{"compound": "wurtzite cadmium monosulfide", "system": "-2% (10-10) biaxial strain", "experimental value": "unstrained CdS (wurtzite, P63mc): band gap = 2.42 eV (at Γ)", "method": "rSCAN", "calculated VBM–CBM gap [eV]": 1.5}
{"compound": "Sn2NbS6", "system": "two-dimensional structure", "method": "MS0", "near-Fermi-level density of states (DOS, window half-width ≈ 0.2 eV) [states/eV per atom]": 0.200}
{"compound": "monoclinic C6H4BBrO2", "space_group": "No. 15", "system": "-0.75% (001) biaxial strain", "method": "TASK", "remark": "doubtful", "orientationally averaged effective hole mass (harmonic average) [m_e]": 3.361}
{"compound": "cubic Pb2ScBiO6", "space_group": "No. 225", "method": "GGA-PBEsol", "formation energy from the elements [eV per atom]": -1.6}